Computed values

1. Mg4S3Te (P3m1): PBEsol+D3 B0 53 GPa
2. CsGeBrCl2 (P4/mmm): PET-OMat-S (machine-learned potential) B0 25 GPa